DFT (r2SCAN) run on hexagonal SnAuMg (space group No. 186) finished: formation energy per atom = -0.34 eV/atom
PET-OMAD-S (machine-learned potential) run on hexagonal ordered Hf0.75Ti0.25N (space group No. 187) finished: formation energy per atom = -1.87 eV/atom
DFT (LDA) run on trigonal HfTi2CN2 (space group No. 156) (remark: doubtful: it includes the strain energy of another functional's geometry) finished: formation energy per atom = -1.73 eV/atom
LAK run on orthorhombic Pd4CaSrP4 (space group No. 65) (remark: doubtful: it includes the strain energy of another functional's geometry) finished: formation energy per atom = -0.76 eV/atom
DFT-PBEsol run on iron pyrite (ferrous disulfide) finished: formation energy per atom = -0.71 eV/atom; vs observed: formation enthalpy = -178.2 kJ/mol
DFT-PBEsol run on rhombohedral MgGeN2 (magnesium germanium nitride) (space group No. 166) finished: formation energy per atom = -0.51 eV/atom
DFT (r2SCAN) run on cubic BeWO4 (beryllium tungstate) (space group No. 216) finished: formation energy per atom = -2.49 eV/atom
DFT-PBEsol run on cubic Ba3K (space group No. 225) finished: formation energy per atom = 0.13 eV/atom